Calculated properties

Calculations on the band of the O-H stretch of weakly hydrogen-bonded OH bonded to Si (2 modes per cell) at the reacting site after the step O-H* + Si(nPr)Cl3 → O-Si(nPr)Cl2* + HCl on α-cristobalite SiO2(101) with 4.9 single silanols per nm² (1.6 nm² cell) with r²SCAN+rVV10 (remark: such values missed their lab check in r2SCAN+rVV10; the product may have lower forms) yield a harmonic band position averaged over modes with intensities as weights of 3743 1/cm and a harmonic wavenumber with deuterium substituted for hydrogen of 2727 1/cm.